Simulation summary

## diamond cubic Si, Zn–Cr defect pair (Zn(Si)–Crᵢ), net spin 3 μB at charge +1 and 4 μB at charge 0
r2SCAN + one-dimensional multiphonon theory with HSE06 coupling results
remark: from an extrapolated curve; other routes probably dominate; depends on where the coupling is taken; such values missed their lab check badly, and real capture can be far faster
direct non-radiative multiphonon capture cross-section for holes at room temperature, defect initially in charge state 0: 4.4e-18 cm²

## Si₂CN₄ (#41), Rh substituting for Si (Rh(Si))
r2SCAN with HSE06 band edges results
remark: a charge may not be stable; the carriers may be the host's own
highest stable charge q: 2 e

## In-Ga-Zn oxide (amorphous, 2:1:2 metal atomic ratio), O atom (bonded to 2 In and 1 Ga; 3.25 Å from the defect) at an O vacancy with one H 3.5 Å away (charge -1; as H on metal; the missing O was bonded to 1 In, 1 Ga and 1 Zn; the metals nearest to the vacant site are Zn at 1.7 Å, In at 1.9 Å, In at 2.4 Å, Zn at 3.3 Å and In at 3.4 Å)
HSE06 on r2SCAN geometries results
remark: such values missed their lab check; a learned potential made the glass; it may ionize in a larger cell; metals trap two of the electrons, and in HSE06 such forms are almost never as stable as charge +1
electric quadrupole coupling constant C_Q of the O-17 nucleus: 5.07 MHz

## substitutional carbon (C_O) with additional hydrogen near the a-Al₂O₃/a-InGaZnO₄ heterointerface, 2.8 Å into the amorphous InGaZnO4 from interface 1
TASK results
remark: one site in one model; shallow levels aren't counted; the passivant doesn't stay bonded at the defect; includes a wider rearrangement of the stack; its depth differs with its charge
equilibrium trap charge state with EF at Ev of a-InGaZnO₄: 7 e
stable charge state with the Fermi level at the conduction band minimum of a-InGaZnO₄: 3 e

## •Si≡Si3 defect near the HfO₂/Si(001) interface, 0.7 Å into the Si from interface 2, the lower (001) face of Si against HfO2, total charge 0, reaction: Si• + HF → Si-F + H
r2SCAN+rVV10 results
remark: one path at one site in one model; the released atom ends up bonded, not free; more than one step, with one saddle converged; a carrier stays in the bands, so the reacting atoms have another charge; not checked against measurements
back-reaction barrier, Eb,rev: 0.92 eV

## H₃O⁺-assisted Si–C bond cleavage by HF in the low-k organosilicate cluster model Si(OSiH₃)(OH)₂-CH₃ in aqueous solution, 3 further explicit waters, etchant at 1 mol/L, its parts already together, associative path
r2SCAN-D4/SMD//B3LYP-D4 results
remark: this method missed its lab check
ΔG‡(25 °C, largest rise from reactants or any earlier minimum): 147.0 kJ mol⁻¹
decadic logarithm of the Eyring–Polanyi rate per bond in s⁻¹ at 25 °C with the pre-formed etchant complex at 1 mol dm⁻³: -13.0

## gaseous Sc(allyl)3, name: tris(allyl)scandium
binary-encounter-Bethe (BEB) theory on G0W0 levels//ωB97X-D3(BJ) results
remark: not checked against measurements
electron-impact TICS at 50 eV: 28.3 Å²
electron-impact TICS at 70 eV: 29.5 Å²
electron-impact TICS at 100 eV: 28.3 Å²
electron-impact TICS at 200 eV: 22.0 Å²
electron-impact TICS at 500 eV: 12.8 Å²
electron-impact TICS at 1000 eV: 7.70 Å²

## N vacancy plus F close to the interface between Al₂O₃ and the (0001) face of GaN, 0.9 Å into the GaN from interface 2, the N face, (000-1), of GaN against Al2O3
r²SCAN results
remark: one site in one model; not checked against measurements
defect passivation energy with a reservoir of F₂ molecules and a mid-gap Fermi level in GaN (negative for an exothermic reaction): -4.64 eV
passivation reaction energy (negative if exothermic) from HF, releasing 1/2 H₂, Fermi level at mid-gap of GaN: -1.82 eV

## vacancy-compensated Tm-doped Hf₀.₅Zr₀.₅O₂ (monoclinic, P21/c) with 6.25% Tm on cation sites and 1.56% vacancies on O sites, stress-free, one quasi-random Hf15Zr15Tm2O63 cell
GGA-PBEsol results
remark: not checked against measurements
mean optical dielectric constant: 5.03

## single In adatom on a free-standing pristine 1H-WSe₂ monolayer
RPBE on r2SCAN+rVV10 geometries results
remark: the same calculation in r2SCAN+rVV10 missed its lab check
E_ads at the most favorable site, referenced to the isolated atom, positive for binding: 0.39 eV

## pristine Al(111) surface, reaction WCl4* → WCl3* + Cl* (further dissociation; following WCl5 → WCl4* + Cl*; the grafted W is bonded to four Al of the surface), 1.10 nm² cell
transition-state theory on r2SCAN+rVV10 results
remark: not checked against measurements; a lower path may exist; the saddle may be that of another motion
log10 of the rate coefficient for crossing the barrier, in s⁻¹, at 100 °C: 5.3
log10 of the rate coefficient for crossing the barrier, in s⁻¹, at 200 °C: 7.1
log10 of the rate coefficient for crossing the barrier, in s⁻¹, at 300 °C: 8.2
log10 of the rate coefficient for crossing the barrier, in s⁻¹, at 400 °C: 9.0

## silicon-rich amorphous SiN:H containing 13 at.% hydrogen (modeled as Si₅₂N₅₆H₁₆), reaction Si-Si + NH3 → Si-NH2 + H-Si of one molecule with one Si-Si bond, at one 2.37 Å bond picked for a low product, with the attacked Si bonded to 3 N and 1 Si, and the leaving Si to 3 N and 1 Si at angles of 98°, 98° and 117° to the bond
PBE0-D3(BJ) on r2SCAN+rVV10 geometries results
remark: barely checked against measurements; the glass is a bond-switching model; other bonds change too; probably about 0.2 eV too low, to judge by coupled cluster on molecules; includes the molecule's move from another atom, where it may react more easily
E_act with respect to the molecule's most favorable state next to the bond: 1.96 eV